Simulation summary

Cl on O's site in amorphous Ga-Zn oxide (Ga:Zn = 2:1), at an O site originally bonded to Ga at 1.94 Å, Zn at 1.97 Å, Zn at 1.98 Å, Ga at 2.13 Å, Fermi level at the conduction band minimum, against ½Cl2 and ½O2
functional: r2SCAN
remark: a learned potential made the glass; not checked against measurements; one site in one model
formation energy (charge +1): 1.82 eV
formation energy (charge -1): 2.76 eV

copper (Fm-3m, no. 225), pair of substitutional nickel (replacing copper) and interstitial boron atoms, 108-site cell, d_pair = 4.03 Å, 1 host neighbor in common, CN(B–Cu) = 6
functional: r2SCAN
magnetic moment of Ni: 0.00 μB
magnetic moment of B: 0.00 μB

aluminum arsenide (F-43m, no. 216), substitutional Cu on the Al site at the Al-core 30° Shockley partial, Burgers vector 1/6⟨112⟩, line along ⟨110⟩, glide plane (111), core structure: glide set, with its core atoms paired along the line, one defect per 16.1 Å of line
functional: r2SCAN
distance from Cu to its nearest atom (in the bulk, charge -1): 2.40 Å
Löwdin charge of Cu (in the bulk, charge -1): 0.82 e
Hirshfeld moment of Cu (in the bulk, charge -1): 0.30 μB

reaction Mo((CH3)3CN)2(N(CH3)2)2* → Mo((CH3)3CN)2(CH3NCH2)(N(CH3)2)* + H* on Si-terminated Mo3Si(110)
functional: r2SCAN+rVV10//rev-vdW-DF2
remark: the same calculation in rev-vdW-DF2 missed its lab check
activation barrier from the adsorbed reactant: 1.04 eV

Zn_Al at the Σ3 (112)[1-10] STGB in CsCl-type RhAl, one segregated atom for every 0.87 nm² of boundary
functional: PBEsol
remark: not checked against measurements
Rice-Wang change in the work of separation per solute atom (negative if embrittling) (solute at its most stable site on either fracture surface): 0.00 eV

B–N bond breaking in the BN model cluster B(NH2)2–NHB(NH2)2 by HF in water, extra explicit waters: 3, etchant: 1 M, mechanism: associative
functional: PBE0-D3(BJ)/SMD//B3LYP-D4
remark: this method missed its lab check
Gibbs energy of the reactant complex relative to the separated reactants (25 °C): 3.5 kJ/mol
Gibbs energy of the first transition state relative to the separated reactants (B-F forms, 25 °C): 39.3 kJ/mol
Gibbs energy of the first intermediate relative to the separated reactants (adduct, 25 °C): -14.5 kJ/mol
Gibbs energy of the second intermediate relative to the separated reactants (adduct, 25 °C): 23.6 kJ/mol
Gibbs energy of the third intermediate relative to the separated reactants (adduct, 25 °C): 7.2 kJ/mol
Gibbs energy of the fourth transition state relative to the separated reactants (B-N breaks, 25 °C): 27.7 kJ/mol

F/a-HfO2 at 6.7 F atoms nm⁻², Mo atom (bonded to 6 F, and to O of the surface) of intact adsorbed MoF6, surface coverage 0.84 nm⁻²
functional: PBEsol ΔSCF on r2SCAN+rVV10 geometries
remark: not checked against measurements; one small patch, and a learned potential made the glass; the surface is metastable, as it has a lower form; a bond of the surface opens; less sure, as electrons probably drifted into a level that the hole pulls down; less sure for a transition metal in a compound
core-level Mo 3d5/2 binding-energy shift (relative to Mo bonded to 6 F in gaseous MoF6): -3.37 eV

alpha-alumina (R-3c, no. 167), Ga at the Al position neighboring an O vacancy defect (GaAl–VO), charge -1, spin 1/2, about C1 symmetry, nucleus: Al with 5 O at 1.79 to 2.09 Å, 2.51 Å from the atom with the most spin
functional: r2SCAN on HSE06 geometries
remark: the sign means little, as η is near 1
quadrupole coupling eQVzz/h of ²⁷Al: -5.30 MHz

amorphous Ti45Al30N25, melt-quenched, atoms at rest
functional: PBEsol + Kubo-Greenwood
remark: the same calculation in r2SCAN missed its lab check on glasses; a learned potential made the glass
residual resistivity: 211 μΩ cm

aluminum nitride, Hf at the Al position neighboring Ti at the Al position (HfAl–TiAl), charge +1, spin 1/2, about Cs symmetry, nucleus: Ti with 4 N at 1.94 to 2.08 Å, part of the defect and with the most spin
functional: r2SCAN on HSE06 geometries
net spin on the atom (in its Voronoi cell): 0.778 electrons

β-Si3N4(0001) terminated with 6.0 NH2 and 6.0 NH groups per nm², reaction N-H* + Al(OiPr)3 → N-Al(OiPr)2* + iPrOH (first ligand exchange), simulation cell of area 1.50 nm²
functional: transition-state theory on rev-vdW-DF2//r2SCAN+rVV10
remark: r2SCAN+rVV10 missed its lab check on barriers; the products lie above the transition state
log10 of the rate constant of crossing the barrier in s⁻¹ (from the adsorbed state, 100 °C): -0.3
log10 of the rate constant of crossing the barrier in s⁻¹ (from the adsorbed state, 200 °C): 2.6
log10 of the rate constant of crossing the barrier in s⁻¹ (from the adsorbed state, 300 °C): 4.4
log10 of the rate constant of crossing the barrier in s⁻¹ (from the adsorbed state, 400 °C): 5.7

HfSiO4 (I41/amd), Al on Si's site next to N on O's site, charge +3, spin 1/2, about C1 symmetry, nucleus: Hf with 8 O at 2.07 to 2.64 Å, 3.44 Å from the atom with the most spin
functional: HSE06
remark: the isotropic part lacks core polarization
isotropic ¹⁷⁷Hf hyperfine coupling a: 5.26 MHz
axial ¹⁷⁷Hf hyperfine coupling b (A∥ = a + 2b): 1.33 MHz

the gas-phase protolysis Mo(NH2)Cl3 + NH3 → Mo(NH2)2Cl2 + HCl
functional: collision-limit rate theory on PW6B95-D3(BJ)//ωB97X-D3(BJ)
remark: the same calculation in ωB97M-V missed its lab check on rates; no saddle was found, and the real rate may be far lower; the pair may be trapped as a complex
log10 of an upper bound on the rate constant in cm³ molecule⁻¹ s⁻¹ (100 °C, high-pressure limit): -18.1
log10 of an upper bound on the rate constant in cm³ molecule⁻¹ s⁻¹ (200 °C, high-pressure limit): -16.3
log10 of an upper bound on the rate constant in cm³ molecule⁻¹ s⁻¹ (300 °C, high-pressure limit): -15.0
log10 of an upper bound on the rate constant in cm³ molecule⁻¹ s⁻¹ (400 °C, high-pressure limit): -14.1

4H-silicon carbide, Si antisite on the C site neighboring H in an interstitial position (Si_C–H_i), hexagonal C site, spin moment 0 μB in charge state +1 and 1 μB in charge state 0, metastable in charge state +1
functional: HSE06
remark: one charge is never the lowest (negative U)
mass-weighted displacement ΔQ between the charge states (+1/0): 1.76 amu^½ Å
largest displacement of an atom between the charge states (+1/0): 1.25 Å

cubic diamond (carbon), S substitutional (SC), charge +1, spin 1/2, about C3v symmetry, nucleus: C with 4 C at 1.53 to 1.54 Å, 3.82 Å from the atom with the most spin, mean of 3 alike
functional: r2SCAN on HSE06 geometries
remark: in a test radical the isotropic part was over 25% off the all-electron value
isotropic ¹³C hyperfine coupling a: 17.9 MHz
axial ¹³C hyperfine coupling b (A∥ = a + 2b): 1.37 MHz

a-GaZnO (Ga:Zn = 1:5), Zn atom (bonded to 4 O; 2.86 Å from the defect) at interstitial H (charge -1; as H on metal; nearest metals Zn at 1.8 Å, Zn at 1.8 Å, Zn at 2.6 Å, Zn at 2.8 Å and Zn at 2.8 Å)
functional: r2SCAN
remark: such values missed their lab check; a learned potential made the glass; usually not the lowest form at this charge
quadrupole coupling C_Q of ⁶⁷Zn: -17.0 MHz
field-gradient asymmetry η: 0.62

amorphous mixed oxide of indium, gallium and zinc in the atomic proportions 5:1:6, Zn atom (neighbours O at 1.91, 1.93, 2.09 and 2.12 Å; nearest metal Zn at 2.80 Å), pristine structure from quench run 7
functional: r2SCAN
remark: not checked against measurements; a learned potential made the glass
initial-state Zn 1s binding-energy shift (relative to its element's mean in the defect-free film): 0.60 eV

amorphous Ga-Zn oxide (Ga:Zn = 5:1), O atom (neighbours Ga at 1.84 Å (which has 4 O), Ga at 1.85 Å (4 O), Ga at 1.92 Å (5 O); 3.8 Å from the defect) at interstitial H (charge -1; as H on metal; nearest metals Ga at 1.6 Å, Ga at 2.6 Å, Ga at 2.7 Å, Ga at 2.8 Å and Zn at 2.9 Å)
functional: HSE06 on r2SCAN geometries
remark: such values missed their lab check; a learned potential made the glass; usually not the lowest form at this charge
quadrupole coupling C_Q of ¹⁷O: 6.44 MHz
field-gradient asymmetry η: 0.51

Ge at the Σ13 (510)[001] symmetric tilt grain boundary in bcc Mo, one segregated atom for every 0.76 nm² of boundary
functional: RPBE
remark: only its sign in r2SCAN was checked against measurements
Rice-Wang change in the work of separation per solute atom (negative if embrittling) (solute left where the cleavage finds it): -1.18 eV

scandium-doped GaP (F-43m) with a dopant concentration of 7.7×10²⁰ atoms/cm³ (3.12% of the gallium replaced), neutral dopants on a regular lattice, r2SCAN cell of the dopant-free crystal, SOC off
functional: LAK on r2SCAN geometries
remark: not checked against measurements
shift of the valence band edge on doping (aligned at the host's cores): -0.065 eV
spectral weight kept by the valence band edge: 97 %
share of the valence band edge on Sc: 3.2 %
shift of the conduction band edge on doping (aligned at the host's cores): -0.180 eV
spectral weight kept by the conduction band edge: 59 %
share of the conduction band edge on Sc: 39 %

anatase TiO2 (I41/amd), Mn on Ti's site, charge 0, spin 3/2, about D2d symmetry, nucleus: O with 1 Mn at 1.90 Å and 2 Ti at 1.93 to 1.99 Å, 1.9 Å from the atom with the most spin, mean of 4 alike
functional: HSE06
principal ¹⁷O hyperfine value (smallest in size): -1.51 MHz
principal ¹⁷O hyperfine value (middle in size): -2.35 MHz
principal ¹⁷O hyperfine value (largest in size): 6.33 MHz
core-polarization part of the isotropic ¹⁷O hyperfine coupling: -0.05 MHz

[TiO(C4H6O5)(H2O)4]²⁺(aq), distorted octahedral, singlet, ligand bound by 1 carboxyl O, protonated at alcohol O and carboxyl O ×2; ligand, in any protonation state: L-malate
functional: B3LYP-D4/C-PCM with no outer waters
bond length from Ti to the ligand's carboxyl O: 2.439 Å
bond length from Ti to oxo: 1.611 Å
shortest bond length from Ti to water: 2.048 Å
longest bond length from Ti to water: 2.086 Å

monoclinic zirconia, Ca at the Zr position neighboring Ta at the Zr position (CaZr–TaZr), charge -2, spin 1/2, about C1 symmetry, nucleus: O with 1 Ta at 2.03 Å and 2 Zr at 2.08 to 2.14 Å, 2.03 Å from the atom with the most spin
functional: HSE06
principal ¹⁷O hyperfine value (smallest in size): -1.80 MHz
principal ¹⁷O hyperfine value (middle in size): 5.88 MHz
principal ¹⁷O hyperfine value (largest in size): 7.71 MHz
core-polarization part of the isotropic ¹⁷O hyperfine coupling: 0.42 MHz

a-InZnO (In:Zn = 2:1), In atom (bonded to 5 O; 3.64 Å from the defect) at an O vacancy holding two H (charge +2; as one H on metal and a hydroxyl; the missing O was bonded to 2 In and 2 Zn; nearest metals Zn at 2.2 Å, In at 2.2 Å, Zn at 2.3 Å, In at 2.6 Å and In at 2.9 Å)
functional: r2SCAN
remark: such values missed their lab check, which had only other elements; a learned potential made the glass; includes a lasting rearrangement of the glass
quadrupole coupling C_Q of ¹¹⁵In: -238 MHz
field-gradient asymmetry η: 0.57